DFT results

| Formula | System | Method | Remark | Stable charge state q for all Fermi levels in the gap of the WS2 monolayer [e] |
|---|---|---|---|---|
| W_Hf near the amorphous HfO2/WS2 monolayer heterointerface | 6-coordinated site (all O) in amorphous HfO2, 2.3 Å away from interface 1 | HSE06+D3(BJ) | one site in one model; shallow levels aren't counted | 2 |